Calculated properties

With PBEsol ΔSCF on r2SCAN+rVV10 geometries, we obtain for a surface Hf atom (bonded to 6 O, and to N of the adsorbate; 1.5 Å below the adsorbate-free surface's top heavy atom; one of 2 alike) beside intact adsorbed W(NtBu)2(NMe2)2 on OH-terminated m-HfO$_2$(-111) (terminal OH: 2.3 nm⁻², bridging OH: 2.3 nm⁻²) (coverage 0.57 × 10¹⁴ cm⁻²) (remark: its lab check passed, but had no case like this; its calibration, in a metal, may not carry over; at best metastable, as a reacted form is lower; less sure for a transition metal in a compound) an E$_B$(Hf 4f7/2) (adsorbate-free surface E$_{vac}$ = 0, calibrated to one experimental line) of 20.91 eV.